First-principles data

triclinic C12H16Cl2N2Si in P-1, #2 by r2SCAN+rVV10 -> hole effective mass along a direction 12° from [110] 2.4 m_e, hole effective mass along a direction 6° from [01−1] 6.6 m_e, hole effective mass along a direction 24° from [1−10] 12 m_e
triclinic Cr1 La2 Li1 O6 in P-1, #2 by r2SCAN+U -> hole effective mass along a direction 4° from [110] 8.8 m_e, hole effective mass along a direction 5° from [1−10] 28 m_e
monoclinic Ba4 Bi2 O1 in P2_1/m, #11 by r2SCAN+rVV10 -> hole mass 13° off the c-axis 0.30 m_e, hole eff. mass (b direction) 1.4 m_e, m_h at 13° to the (100) plane normal 3.5 m_e
tetragonal ordered InAs0.5P0.5 in I-42d, #122 by r2SCAN+rVV10 -> ab-plane hole mass 0.46 m_e, effective hole mass along the crystallographic c axis 0.45 m_e
monoclinic F3 O2 V2 in Cc, #9 by r2SCAN+U -> hole eff. mass (b direction) 4.7 m_e, effective hole mass along the crystallographic c axis 6.0 m_e
triclinic Cd1 Cl6 Fe1 Li2 in P1, #1 by r2SCAN+U -> m_h* (12° from b) 16 m_e, hole effective mass along a direction 13° from [10−1] 42 m_e
MoCl4 in P-31m by r2SCAN+U+rVV10 -> ab-plane hole mass 7.4 m_e, effective hole mass along the crystallographic c axis 4.0 m_e
tetragonal Ca1 F8 Li2 Mo1 in I-4, #82 by r2SCAN+U -> ab-plane hole mass 5.3 m_e, effective hole mass along the crystallographic c axis 30 m_e
Na2Pb3HfS6 in C2/m by r²SCAN -> m_h* along [101] 0.22 m_e, hole eff. mass (b direction) 0.58 m_e, hole effective mass along a direction 2° from [10−1] 0.59 m_e
rhombohedral H1 Ta1 Te2 in R3m, #160 by r2SCAN+rVV10 -> ab-plane hole mass 1.0 m_e, effective hole mass along the crystallographic c axis 11 m_e
monoclinic Bi1 O3 Sr1 in C2/m, #12 by r²SCAN -> hole eff. mass (b direction) 0.57 m_e, hole mass 5° off the c-axis 0.68 m_e, m_h at 5° to the (100) plane normal 6.2 m_e
Mg4MnN4 in P-1 by r²SCAN -> hole effective mass along a direction 9° from [01−1] 0.64 m_e, hole effective mass along a direction 17° from [111] 4.5 m_e, m_h at 15° to the (100) plane normal 12 m_e
monoclinic As2 O8 Sn1 Sr1 in C2/m, #12 by r²SCAN -> hole eff. mass (b direction) 1.5 m_e, hole effective mass along a direction 16° from [10−1] 2.0 m_e, hole effective mass along a direction 12° from [101] 17 m_e
rhombohedral In1 Na1 S2 in R-3m, #166 by r²SCAN -> ab-plane hole mass 0.68 m_e, effective hole mass along the crystallographic c axis 5.8 m_e
Cs2Hg3S4 in Ibam by r2SCAN+rVV10 -> hole eff. mass (b direction) 3.6 m_e, effective hole mass along the crystallographic c axis 3.6 m_e, m_h* along a 7.1 m_e
monoclinic I1 La1 N1 in C2/m, #12 by r2SCAN+rVV10 -> m_h* along a 0.35 m_e, hole eff. mass (b direction) 2.2 m_e, out-of-plane hole effective mass (⊥ ab) 14 m_e